crystal, symmetry, system, functional, ΔE_f [eV]
ordered Sn₀.₅Ge₀.₂₅Si₀.₂₅, "Cm, no. 8", "neutral O at an interstitial site, 24-atom supercell, elemental reference states", r2SCAN meta-GGA, -2.3
BiCuSeTe, -, "neutral antisite Se on the Te sublattice in a sheet, 32-atom supercell, elemental reference states", MACE-MPA-0 (machine-learned potential), -0.2